r²SCAN run on rhombohedral As₂AuCs₃K₂ (R3̄m, #166), neutral Au antisite on the As site, relative to the pure elements, supercell of 32 atoms finished: defect formation energy = 2.12 eV
HSE12s run on monoclinic Al₃Ti₂Zn (P2/m, #10) finished: electronic density of states near the Fermi level (within about 0.4 eV) = 0.334 states/eV per atom